Calculations on a neutral vacancy on the gallium sublattice (V_Ga) (site 4 of 7) in monoclinic Ga7PAs6 (space group Cm, no. 8) (pure-element reservoirs, 42-atom supercell) with DFT-LDA (remark: doubtful: it includes the strain energy of another functional's geometry) yield a defect formation enthalpy ΔHf of 3.3 eV.